Computed values

Formula & Symmetry & Method & Result \\
\hline
SrZnTeO5 & C2/c & DFT-r2SCAN & average electron effective mass 0.36 m₀ \\
AgNi$_4$Zn$_5$ & P4/mmm & HISS & calculated energy band gap 0.0 eV \\